DFT results

formula	system	theory	remark	standard electrode potential vs SHE [V]
coupled transfer of 2 e⁻ and 2 H⁺ to the [GeF(OH)₄]⁻ anion in water to form [GeF(OH)₂]⁻ plus 2 H₂O	-	PBE0-D3(BJ)/SMD//B3LYP-D4 with 12 explicit outer waters	the method's mean absolute error on like measurements is 0.19 V	-0.11
electrode reaction [CuF₃(H₂O)₃] + e⁻ = [CuF₃(H₂O)]⁻ + 2 H₂O in aqueous solution	-	PBE0-D3(BJ)/SMD//B3LYP-D4 with no outer waters and a literature proton hydration energy	the same calculation in ωB97M-V/SMD missed its lab check; the method's mean absolute error on like measurements is 0.38 V	2.39
aqueous one-electron couple [WO₂Cl₂(OH)(H₂O)]⁻ + e⁻ ⇌ [WOCl₂(OH)₃]²⁻	-	PBE0-D3(BJ)/SMD//B3LYP-D4 with no outer waters and a literature proton hydration energy	the same calculation in ωB97M-V/SMD missed its lab check; the method's mean absolute error on like measurements is 0.38 V	-0.91
reduction of aqueous [GeF(OH)₃(H₂O)] by 2 electrons to give [GeOF(OH)]²⁻ and 2 H₂O	-	ωB97M-V/C-PCM//B3LYP-D4 with no outer waters and a literature proton hydration energy	the same calculation in ωB97M-V/SMD missed its lab check	-1.26
aqueous redox couple [Cu(C₂H₃O₃)(H₂O)₄]⁺/[Cu(C₂H₃O₃)(H₂O)], written as [Cu(C₂H₃O₃)(H₂O)₄]⁺ + e⁻ ⇌ [Cu(C₂H₃O₃)(H₂O)] + 3 H₂O	ligand, in any protonation state: glycolate	ωB97M-V/SMD//B3LYP-D4 with no outer waters and a literature proton hydration energy	this method missed its lab check; the method's mean absolute error on like measurements is 0.49 V	0.54
aqueous half-reaction [TeO₂(OH)₄]²⁻ + 2 H⁺ + 2 e⁻ → [TeO₃]²⁻ + 3 H₂O	-	ωB97M-V/SMD//B3LYP-D4 with 12 explicit outer waters	the method's mean absolute error on like measurements is 0.19 V	0.94
H⁺-coupled one-electron reduction of aqueous [WO₂F₃(OH)]²⁻ to [WOF₃(OH)₂]²⁻	-	LC-ωPBE-D3(BJ)/SMD//B3LYP-D4 with no outer waters	the same calculation in ωB97M-V/SMD missed its lab check; the method's mean absolute error on like measurements is 0.44 V	-0.40
[Cu(C₆H₄O₂)₂]²⁻/[Cu(C₆H₄O₂)₂]³⁻ redox couple in water	ligand, in any protonation state: catecholate	r2SCAN-D4/SMD//B3LYP-D4 with 12 explicit outer waters	the method's mean absolute error on like measurements is 0.30 V	-1.06
aqueous one-electron couple [TiF₂(OH)₃(H₂O)]⁻ + e⁻ ⇌ [TiF₂(OH)₃(H₂O)]²⁻	-	ωB97M-V/C-PCM//B3LYP-D4 with no outer waters and a literature proton hydration energy	the same calculation in ωB97M-V/SMD missed its lab check	-1.63
2+/1+ couple [Cu(C₇H₆N₂)(H₂O)₅]²⁺/[Cu(C₇H₆N₂)(H₂O)₂]⁺ in water, with 3 H₂O released	ligand, in any protonation state: benzimidazole	r2SCAN-D4/SMD//B3LYP-D4 with 12 explicit outer waters	the method's mean absolute error on like measurements is 0.30 V	0.11
aqueous half-reaction [SbF4(OH)2]⁻ + 2 H⁺ + 2 e⁻ ⇌ [SbF4(H2O)]⁻ + H2O	-	ωB97M-V/SMD//B3LYP-D4 with no outer waters	this method missed its lab check; the method's mean absolute error on like measurements is 0.49 V	0.48
the aqueous half-reaction [VOF2(H2O)3] + e⁻ ⇌ [VF2(OH)2(H2O)2]⁻	-	PBE0-D3(BJ)/SMD//B3LYP-D4 with 12 explicit outer waters	the method's mean absolute error on like measurements is 0.19 V	0.12
formation of [TiF(OH)(H₂O)₄]⁺ by H⁺-coupled single-electron reduction of [TiOF(H₂O)₄]⁺ in water	-	ωB97M-V/C-PCM//B3LYP-D4 with no outer waters	the same calculation in ωB97M-V/SMD missed its lab check	0.28
reduction half-reaction of [SbOF₄(OH)]²⁻ in aqueous solution, [SbOF₄(OH)]²⁻ + 2 H⁺ + 2 e⁻ → [SbF₄(OH)]²⁻ + H₂O	-	ωB97M-V/SMD//B3LYP-D4 with no outer waters	this method missed its lab check; the method's mean absolute error on like measurements is 0.49 V	0.59
aqueous half-reaction [VOF(OH)2] + H2O + e⁻ ⇌ [VOF(OH)2(H2O)]⁻	-	PBE0-D3(BJ)/SMD//B3LYP-D4 with no outer waters and a literature proton hydration energy	the same calculation in ωB97M-V/SMD missed its lab check; the method's mean absolute error on like measurements is 0.38 V	0.21
aqueous half-reaction [Ir(NH3)3(H2O)3]⁴⁺ + e⁻ ⇌ [Ir(NH3)3(H2O)3]³⁺	-	r2SCAN-D4/SMD//B3LYP-D4 with 12 explicit outer waters	the method's mean absolute error on like measurements is 0.30 V; a species often fell apart among outer waters	1.77